DFT (PBEsol) run on Zr2CAl MAX phase (10-10) surface, slab thickness = 5.7 Å finished: work function = 4.13 eV